Computed values

r2SCAN meta-GGA run on Rb2LiAlF6 [P-3m1] finished: wavenumber of the lowest-lying optical phonon at the Brillouin zone centre (negative if imaginary) = 48.52 cm⁻¹